Simulation summary

orthorhombic As2STi5 (Pbam) was studied in r²SCAN, where its density of states within about 0.4 eV of the Fermi level equals 0.686 states/eV per atom.

tetragonal Pd9Sb2Ta (P4/mmm) was studied in HSE, where its density of states within about 0.4 eV of the Fermi level equals 0.393 states/eV per atom.